{"compound": "MoSTe", "space_group": "R3m", "method": "DFT (LDA)", "E_f [eV per atom]": -0.66}
{"compound": "ordered GaP₀.₅Sb₀.₅", "space_group": "Cm", "method": "DFT-PBEsol", "remark": "doubtful: the gap is so narrow that the bands may be crossed or inverted", "calculated band-gap energy [eV]": 0.02}